Simulation summary

GdInO3 (P3m1) (1 + 1 superlattice) was studied in PBEsol+SOC (remark: doubtful), where its hole effective mass mh* harmonically averaged over directions equals 0.954 m_0. hexagonal MgSnSeTe (P63mc, hexagonal) was studied in HSE06 hybrid DFT, where its hole effective mass mh* harmonically averaged over directions equals 0.447 m_0. Within DFT (PBEsol), Rb4ZnCdPbSn (Cm) (remark: doubtful: the gap is so narrow that the bands may be inverted) is found to have a hole effective mass mh* harmonically averaged over directions of 0.853 m_0. Within HSE06 hybrid DFT, monoclinic B4SbAsP2 (Pm, monoclinic) (1 + 1 superlattice) is found to have a hole effective mass mh* harmonically averaged over directions of 0.317 m_0. Within HSE06 hybrid DFT, SrZrN2 (R-3m) is found to have a hole effective mass mh* harmonically averaged over directions of 0.404 m_0. Within DFT-LDA, rhombohedral Cu3KRb2AsP (R3m, rhombohedral) is found to have a hole effective mass mh* harmonically averaged over directions of 0.985 m_0. monoclinic ordered BaMo0.5W0.5O4 (P2/c, monoclinic) (2 + 2 superlattice) was studied in r2SCAN meta-GGA (remark: doubtful), where its hole effective mass mh* harmonically averaged over directions equals 3.166 m_0. Within r2SCAN+D3(BJ), AgC2N3 (Cmcm) (remark: doubtful) is found to have a hole effective mass mh* harmonically averaged over directions of 1.076 m_0. LiLa2AuO2TeS (Pmm2) (1 + 1 superlattice) was studied in DFT (PBEsol), where its hole effective mass mh* harmonically averaged over directions equals 0.405 m_0. monoclinic VSc2PO8 (P2/c, monoclinic) (2 + 2 superlattice) was studied in DFT (PBEsol), where its hole effective mass mh* harmonically averaged over directions equals 3.145 m_0. Within optB86b-vdW, tetragonal ScSF (P4/nmm, tetragonal) is found to have a hole effective mass mh* harmonically averaged over directions of 0.513 m_0. Ag2AlGaO4 (P-6m2) (2 + 2 superlattice) was studied in r2SCAN meta-GGA (remark: doubtful), where its hole effective mass mh* harmonically averaged over directions equals 1.300 m_0. orthorhombic Pt3Rb2Se4 (Fmmm, orthorhombic) was studied in r2SCAN meta-GGA, where its hole effective mass mh* harmonically averaged over directions equals 0.753 m_0. Within r2SCAN+D3(BJ), monoclinic ordered Mo0.75W0.25TeSe (Pm, monoclinic) is found to have a hole effective mass mh* harmonically averaged over directions of 1.159 m_0. Within r2SCAN meta-GGA, post-perovskite MgGeO3 (Cmcm, orthorhombic) is found to have a hole effective mass mh* harmonically averaged over directions of 1.664 m_0. Within DFT (PBEsol), monoclinic Mg4HgCdS2Te3Se (Cm, monoclinic) (1 + 1 superlattice) is found to have a hole effective mass mh* harmonically averaged over directions of 0.234 m_0. Within vdW-DF-cx, monoclinic V2BiInO8 (P2/c, monoclinic) (2 + 2 superlattice) is found to have a hole effective mass mh* harmonically averaged over directions of 0.954 m_0. Within r2SCAN meta-GGA, β-CuRbC2 (remark: doubtful) is found to have a hole effective mass mh* harmonically averaged over directions of 0.992 m_0. Within vdW-DF2, cubic ordered Mg0.75Zn0.25Se (P-43m, cubic) is found to have a hole effective mass mh* harmonically averaged over directions of 0.411 m_0, an arithmetic mean of the Voigt and Reuss shear moduli of 19.05 GPa, a polycrystalline Young's modulus (Hill) of 49.89 GPa, a second-order elastic constant C11 of 58.88 GPa, a second-order elastic constant C12 of 35.88 GPa and a second-order elastic constant C44 of 26.73 GPa. CdHgC2N4 (R-3m) (2 + 2 superlattice) was studied in r2SCAN+D3(BJ), where its hole effective mass mh* harmonically averaged over directions equals 1.129 m_0. Within DFT (PBEsol), ZnGa2Se4 (P-42m) is found to have a hole effective mass mh* harmonically averaged over directions of 0.573 m_0. MgZn3Hg2Te2Se4 (Cm) was studied in r2SCAN meta-GGA, where its hole effective mass mh* harmonically averaged over directions equals 0.254 m_0. Within HSE06 hybrid DFT, Gd2VAsO8 (Pmma) (2 + 2 superlattice) (remark: doubtful) is found to have a hole effective mass mh* harmonically averaged over directions of 1.682 m_0. Within DFT (PBEsol), orthorhombic ordered Ga0.5Al0.5P0.25As0.75 (Pmm2, orthorhombic) is found to have a hole effective mass mh* harmonically averaged over directions of 0.195 m_0. Within DFT-LDA, trigonal ordered GaTe0.25Se0.25S0.5 (P3m1, trigonal) (1 + 1 superlattice) (remark: doubtful: the gap is so narrow that the bands may be inverted) is found to have a hole effective mass mh* harmonically averaged over directions of 0.243 m_0. tetragonal ordered Sc0.5In0.5N (P-4m2, tetragonal) (1 + 1 superlattice) was studied in r2SCAN meta-GGA, where its hole effective mass mh* harmonically averaged over directions equals 1.121 m_0, its arithmetic mean of the Voigt and Reuss shear moduli equals 47.64 GPa, its polycrystalline Young's modulus (Hill) equals 128.6 GPa, its ν_VRH equals 0.350, its longitudinal wave velocity of the polycrystalline aggregate equals 6.319 km s⁻¹ and its transverse elastic wave velocity in the polycrystal equals 3.035 km s⁻¹. trigonal ordered NaCuBr0.5Cl0.5I (P3m1, trigonal) (2 + 2 superlattice) was studied in r2SCAN+D4, where its hole effective mass mh* harmonically averaged over directions equals 0.813 m_0. monoclinic ZnMgPN3 (Cm, monoclinic) (1 + 1 superlattice) was studied in N12, where its hole effective mass mh* harmonically averaged over directions equals 1.071 m_0. monoclinic ordered CaSn2Se1.5S1.5 (P2/c, monoclinic) (2 + 2 superlattice) was studied in DFT-LDA (remark: doubtful: the gap is so narrow that the bands may be inverted), where its hole effective mass mh* harmonically averaged over directions equals 0.132 m_0. Within r2SCAN meta-GGA, BaSrMg2P2H2 (P3m1) (2 + 2 superlattice) is found to have a hole effective mass mh* harmonically averaged over directions of 0.716 m_0. Within r2SCAN meta-GGA, monoclinic HfRbCsF4Br2 (P2/m, monoclinic) (2 + 2 superlattice) (remark: doubtful) is found to have a hole effective mass mh* harmonically averaged over directions of 4.598 m_0. CaMgSn2O6 (Amm2) (1 + 1 superlattice) was studied in TPSS (remark: doubtful), where its hole effective mass mh* harmonically averaged over directions equals 2.515 m_0.